Computed values

formula; functional; Si 2p XPS shift of the right-hand atom [eV]
Si(CH2)–NH–Si dimer capped with fluorine on the left and chlorine on the right at +1.5% strain; Quantum ESPRESSO (PBE, equivalent core); 1.36